{"compound": "one Rh atom on a free-standing h-BN sheet, one layer thick, with a 21.8° grain boundary built from 5-7 dislocation cores with N-N bonds", "method": "r2SCAN+rVV10", "remark": "this method missed its lab check", "maximum binding energy over all sites, relative to the free atom (positive = bound) [eV]": 1.70, "energy relative to bulk Rh at its deepest site [eV]": 4.09, "relative energy of the deepest site (zero: adatom on pristine sheet) [eV]": -0.70}
{"compound": "Mo(110) + 21.5 H/nm² (adsorbed on the bare surface)", "system": "surface area of 0.84 nm² per cell", "method": "r2SCAN+rVV10", "remark": "from a provisional projection", "average H–Mo ICOHP of added H bonded to 2 Mo [eV]": -2.02, "ICOBI bond index of the H–Mo bonds, averaged over added H with Mo coordination number 2": 0.33}
{"compound": "non-crystalline InGaZnO4 formed by cooling at 3 kelvin per picosecond", "system": "O atom (bonded to 1 Ga and 2 Zn; 2.43 Å from the defect) at interstitial H (charge +1; as a hydroxyl; nearest metals Zn at 2.4 Å, In at 2.7 Å, Zn at 2.9 Å, Ga at 3.0 Å and Zn at 3.0 Å)", "method": "LAK on r2SCAN geometries", "remark": "such values missed their lab check; a learned potential made the glass; includes a lasting rearrangement of the glass", "¹⁷O quadrupolar coupling constant C_Q [MHz]": -4.71}
{"compound": "Be-doped rutile TiO2 with 1 Be replacing Ti and 2 interstitial H per 8 formula units", "system": "most stable configuration found, cell and ions fully relaxed, P1 symmetry, ideal rutile axes (a ≤ b)", "method": "PBEsol on r2SCAN+rVV10 geometries", "remark": "not checked against measurements; the rutile cell is partly reconstructed", "a-axis Born effective charge averaged over the Ti atoms [e]": 5.58, "bb component of the Born effective charge tensor averaged over Ti sites [e]": 5.68, "mean titanium Born dynamical charge along c [e]": 6.38, "a-axis Born effective charge averaged over the Be atoms [e]": 2.47, "bb component of the Born effective charge tensor averaged over Be sites [e]": 1.85, "mean beryllium Born dynamical charge along c [e]": 2.26}
{"compound": "gas-phase dissociative ionization e⁻ + SnH3(tBu) → SnH2(tBu)⁺ + H + 2 e⁻", "method": "r2SCAN-D4//ωB97X-D3(BJ)", "remark": "not checked against measurements", "E_th (thermochemical, 0 K) [eV]": 10.00}
{"compound": "LuSi", "space_group": "Cmcm", "system": "0.2 at% Lu above stoichiometry", "method": "PBEsol + dilute-defect thermodynamics", "remark": "the same calculation in r2SCAN missed its lab check on diffusion in compounds; a lower path may exist", "effective activation energy for diffusion via Si vacancies along the b axis at 300 °C (formation + migration) [eV]": 4.84, "E_a = E_f + E_m for diffusion along [010] mediated by Lu antisite-vacancy pairs at 300 °C, effective value [eV]": 3.97, "E_a = E_f + E_m for diffusion along [010] mediated by Si antisite-vacancy pairs at 300 °C, effective value [eV]": 11.89, "effective diffusion activation energy parallel to b at 300 °C, divacancy mechanism, including formation and migration terms [eV]": 5.78}
{"compound": "HNEt2 adsorbed on α-quartz SiO2(0001) with 9.7 geminal silanols per nm²", "system": "adsorbed without dissociation, 0.70/nm²", "method": "r2SCAN+rVV10", "remark": "at best metastable, as a reacted form is lower in r2SCAN+rVV10", "min. d(H···N), H-bond with surface O-H as the donor [Å]": 1.48, "largest-magnitude change in C-N bond length on adsorption (signed) [Å]": 0.022, "largest-magnitude change in C-H bond length on adsorption (signed) [Å]": -0.012}
{"compound": "amorphous WO3 with 4.1 OH per nm² (a model of tungsten's native oxide), carrying the product of O-H* + Ru(EtCp)2 → O-Ru(EtCp)* + EtCpH", "system": "reaction Ru(EtCp)* + H2 → RuH(EtCp)* + H* (with that H on an atom that held the fragment), in-plane cell area 1.46 nm², pressure of the gas 10 Pa", "method": "transition-state theory on optB88-vdW//r2SCAN+rVV10", "remark": "not checked against measurements; may be too low, as electrons probably enter the slab's coarsely sampled conduction band; one patch of a glass that a learned potential made; the product can fall back, so it assumes a further step that takes 1 s", "base-10 logarithm of the per-site net rate in s⁻¹ at 150 °C, assuming no competing reactions": -16.5, "base-10 logarithm of the per-site net rate in s⁻¹ at 250 °C, assuming no competing reactions": -15.4, "base-10 logarithm of the per-site net rate in s⁻¹ at 350 °C, assuming no competing reactions": -14.6, "base-10 logarithm of the per-site net rate in s⁻¹ at 450 °C, assuming no competing reactions": -14.0}
{"compound": "In-Ga-Zn oxide (amorphous, 1:3:2 metal atomic ratio)", "system": "In atom (neighbours O at 1.96, 2.08, 2.10 and 2.14 Å; nearest metal Ga at 3.14 Å; 2.45 Å from the defect) at an O vacancy (charge +2; the missing O was bonded to 1 In, 1 Ga and 2 Zn; nearest metals In at 2.4 Å, Zn at 2.5 Å, Zn at 2.8 Å, Ga at 3.0 Å and Ga at 3.3 Å)", "method": "LAK on r2SCAN geometries", "remark": "such values missed their lab check, which had only other elements; a learned potential made the glass", "¹¹⁵In quadrupolar coupling constant C_Q [MHz]": -292, "EFG tensor asymmetry": 0.46}
{"compound": "hydroxylated tetragonal SrTiO3(001), SrO-ended, with 3.3 OH that bridge two Sr and 3.3 lattice OH per nm²", "method": "r2SCAN ΔSCF on r2SCAN+rVV10 geometries", "remark": "its lab check passed, but had no case like this; the real surface's full reconstruction is left out; the surface is metastable, as it has a lower form; its calibration, in a metal, may not carry over", "binding energy E_b of the 3d5/2 level of interior strontium approximately 5 Å deep (with respect to the vacuum level, aligned to one measured peak) [eV]": 136.10, "binding energy E_b of the 2p3/2 level of interior titanium approximately 5 Å deep (with respect to the vacuum level, aligned to one measured peak) [eV]": 460.37}
{"compound": "1,3-dimethylimidazol-2-ylidene adsorbed on Si(100)-(2×1), with one Cl on each dimer atom", "system": "adsorbed without dissociation, 0.85/nm²", "method": "r2SCAN+rVV10", "remark": "a bond of the surface opens", "adsorbate net charge from Bader analysis [e]": 0.02, "adsorption-induced vacuum level shift [eV]": -1.54}
{"compound": "Ti-alloyed polar Pca2₁ ZrO2 with Ti on 25% of cation sites", "system": "zero pressure, one Zr24Ti8O64 SQS", "method": "HSE06 on r2SCAN+rVV10 geometries", "remark": "not checked against measurements", "calculated bandgap (counting any defect levels) [eV]": 4.55}
{"compound": "an O vacancy with added 2 H near the interface of monoclinic HfO2(001) on amorphous SiO2", "system": "0.5 Å into the monoclinic HfO2 from interface 2", "method": "hybrid DFT (HSE06)", "remark": "one site in one model; this method missed its lab check", "isotropic part of the 29Si hyperfine tensor at the atom with the largest spin, charge state +1 [MHz]": -1327.2}
{"compound": "the gas-phase reaction TiCl3(OSiH3) → TiCl3 + OSiH3", "method": "r2SCAN-D4//PBE0-D3(BJ)", "remark": "not checked against measurements", "bond dissociation enthalpy at 298 K [kJ mol⁻¹]": 465.1}
{"compound": "Si2Zr", "space_group": "Cmcm", "system": "Zr_Si-V_Si pair", "method": "DFT-PBEsol", "remark": "the same calculation in r2SCAN missed its lab check on diffusion in compounds", "effective E_f of the defect in stoichiometric material at 300 °C [eV]": 4.23}
{"compound": "gaseous MgBr(OH)⁺", "system": "doublet, cation of: bromo(hydroxo)magnesium", "method": "ωB97X-D3(BJ)", "Hirshfeld charge of the magnesium atom [e]": 1.05, "Hirshfeld charge of the bromine atom [e]": 0.06, "Hirshfeld charge on the OH ligand [e]": -0.11, "Hirshfeld ρ_s(Mg)": 0.01, "Hirshfeld ρ_s(Br)": 0.57, "Hirshfeld fragment spin population ρ_spin of the hydroxo ligand": 0.42}
{"compound": "ring cleavage of surface-bound cyclo[C(CHC)CHCHCHCH] to give the open-chain species CHCHC(CHC)CHCH* on Co(0001)", "method": "harmonic transition-state theory on optB88-vdW//rev-vdW-DF2", "remark": "the same calculation in rev-vdW-DF2 missed its lab check on barriers", "log10(k_f/s⁻¹) at 200 °C": 3.4, "log10(k_f/s⁻¹) at 300 °C": 5.0, "log10(k_f/s⁻¹) at 400 °C": 6.2, "log10 of the reverse rate constant in s⁻¹ at 300 °C": 8.3}
{"compound": "gaseous AsCl", "system": "name: arsenic monochloride", "method": "binary-encounter-Bethe (BEB) theory on Hartree-Fock orbitals with an ωB97M-V threshold", "remark": "not checked against measurements", "total electron-impact ionization cross section at the peak [Å²]": 7.29, "electron energy at the ionization cross section maximum [eV]": 60}
{"compound": "reaction Ir(EtCp)(chd)(g) + 9/4 (CH3)3CNH2(g) → Ir(s) + 79/8 C2H4(g) + 9/4 HCN(g)", "system": "chd: 1,3-cyclohexadiene", "method": "optB88-vdW//rev-vdW-DF2", "remark": "this method missed its lab check, putting depositions too far uphill", "reaction energy from total electronic energies [eV]": 9.79, "thermodynamic driving force as ΔG of reaction at 200 °C, each gas at 1 bar [eV]": 1.71, "thermodynamic driving force as ΔG of reaction at 300 °C, each gas at 1 bar [eV]": 0.22, "thermodynamic driving force as ΔG of reaction at 400 °C, each gas at 1 bar [eV]": -1.25}
{"compound": "amorphous Al2O3 with 7.2×10¹⁴ OH/cm²", "system": "MoO2Cl2 adsorbed on a full inhibitor layer of 1-octanethiol (bound by OctSH + OH* → C8H17S* + H2O; 4.5 per nm²), A = 1.11 nm² per cell", "method": "transition-state theory on optB88-vdW//r2SCAN+rVV10", "remark": "not checked against measurements; one patch of a glass that a learned potential made; the slab has a lower form; with estimated vibrations", "decadic logarithm of the molecular desorption rate constant in s⁻¹ at 250 °C": 12.9}
{"compound": "electron-induced cleavage of a free SbH2(NH2) molecule into neutral SbH2, the NH2⁺ fragment ion and 2 outgoing electrons", "method": "r2SCAN-D4//ωB97X-D3(BJ)", "remark": "not checked against measurements", "E_th (thermochemical, 0 K) [eV]": 13.45}
{"compound": "BeO", "space_group": "P63mc", "system": "slip by 1/3[-12-10] on (10-10), between atomic planes 1.54 Å apart, under 2% tensile biaxial strain in the plane", "method": "PBEsol on r2SCAN geometries", "remark": "not checked against measurements", "unstable stacking fault energy γ_usf with relaxation only normal to the slip plane [mJ/m²]": 2643}
{"compound": "oxygen vacancy (V_O) close to the interface between amorphous HfO2 and amorphous In3GaZn2O8", "system": "1.2 Å into the amorphous In3GaZn2O8 from interface 1, total charge +1, reaction: H in the O vacancy → the vacancy + H on a nearby anion", "method": "r2SCAN + harmonic transition-state theory", "remark": "one path at one site in one model; the products have a lower arrangement; only H's modes are counted; no tunnelling; not checked against measurements", "KIE (k_H/k_D) of the reverse reaction at 125 °C": 4.5, "KIE (k_H/k_D) of the reverse reaction at 400 °C": 2.5}
{"compound": "nitrogen substituting for oxygen in amorphous indium zinc oxide with In:Zn = 1:3", "system": "E_F = E_CBM, μ referenced to ½N2 and ½O2", "method": "DFT (r2SCAN)", "remark": "a learned potential made the glass; not checked against measurements, and a related check on crystals missed; a single hole may be bound too weakly", "standard deviation of the formation energy over sites, charge state 0 [eV]": 0.15}